First-principles data

HISS+SOC predicts that a Rb$_4$Au$_2$O(0 1 0) slab (space group C2/m) (thickness t = 6.5 Å) has a calculated min. direct gap of 2.049 eV.